Computed values

the gas-phase reaction Si(NHEt)(NMe2)3 → Si(NMe2)3 + NHEt
functional: a collision-limit estimate on CCSD(T)//PBE0-D3(BJ)
remark: not checked against measurements
maximum possible log10 k∞ at 200 °C, k∞ in s⁻¹: -27.7
maximum possible log10 k∞ at 300 °C, k∞ in s⁻¹: -19.2
maximum possible log10 k∞ at 400 °C, k∞ in s⁻¹: -13.3

gas-phase reaction Cu(allyl)2 → Cu(allyl) + allyl
functional: a collision-limit estimate on ωB97M-V//PBE0-D3(BJ)
remark: not checked against measurements
maximum possible log10 k∞ at 200 °C, k∞ in s⁻¹: 3.6
maximum possible log10 k∞ at 300 °C, k∞ in s⁻¹: 6.3
maximum possible log10 k∞ at 400 °C, k∞ in s⁻¹: 8.1

the gas-phase reaction GeMe3(OAc) → GeMe3 + OAc
functional: a collision-limit estimate on r2SCAN-D4//PBE0-D3(BJ)
remark: not checked against measurements
maximum possible log10 k∞ at 200 °C, k∞ in s⁻¹: -23.7
maximum possible log10 k∞ at 300 °C, k∞ in s⁻¹: -16.2
maximum possible log10 k∞ at 400 °C, k∞ in s⁻¹: -10.9

gas-phase reaction [Al(NCO)3]2 → 2 Al(NCO)3
functional: a collision-limit estimate on ωB97M(2)//PBE0-D3(BJ)
remark: not checked against measurements
maximum possible log10 k∞ at 200 °C, k∞ in s⁻¹: -1.7
maximum possible log10 k∞ at 300 °C, k∞ in s⁻¹: 2.0
maximum possible log10 k∞ at 400 °C, k∞ in s⁻¹: 4.6

gas-phase reaction Sb(tBu)3 → Sb(tBu)2 + tBu
functional: a collision-limit estimate on CCSD(T)//PBE0-D3(BJ)
remark: not checked against measurements
maximum possible log10 k∞ at 200 °C, k∞ in s⁻¹: -1.2
maximum possible log10 k∞ at 300 °C, k∞ in s⁻¹: 2.6
maximum possible log10 k∞ at 400 °C, k∞ in s⁻¹: 5.3

gas-phase reaction [ZnMe(OMe)]2 → 2 ZnMe(OMe)
functional: a collision-limit estimate on CCSD(T)//PBE0-D3(BJ)
remark: not checked against measurements
maximum possible log10 k∞ at 200 °C, k∞ in s⁻¹: -0.9
maximum possible log10 k∞ at 300 °C, k∞ in s⁻¹: 2.4
maximum possible log10 k∞ at 400 °C, k∞ in s⁻¹: 4.7

gas-phase reaction TaF4(NH2) → TaF4 + NH2
functional: a collision-limit estimate on ωB97M-V//PBE0-D3(BJ)
remark: not checked against measurements
maximum possible log10 k∞ at 200 °C, k∞ in s⁻¹: -26.2
maximum possible log10 k∞ at 300 °C, k∞ in s⁻¹: -18.4
maximum possible log10 k∞ at 400 °C, k∞ in s⁻¹: -12.9

gas-phase reaction [InH2(SMe)]2 → 2 InH2(SMe)
functional: a collision-limit estimate on PBE0-D3(BJ)
remark: not checked against measurements
maximum possible log10 k∞ at 200 °C, k∞ in s⁻¹: 1.5
maximum possible log10 k∞ at 300 °C, k∞ in s⁻¹: 4.6
maximum possible log10 k∞ at 400 °C, k∞ in s⁻¹: 6.7